Computed values

| Formula | Case | Functional | Remark | Bader charge on the adsorbate (net) [e] | ΔWF on adsorption, 1.82 nm² per adsorbate [eV] | Highest harmonic wavenumber of the adsorbate [cm-1] |
|---|---|---|---|---|---|---|
| Rh(hfac) adsorbed on Rh(100) | hfac: hexafluoroacetylacetonate | rev-vdW-DF2 | a bond is so stretched that an adsorbate may be little more than its pieces | -0.94 | 0.13 | 3078 |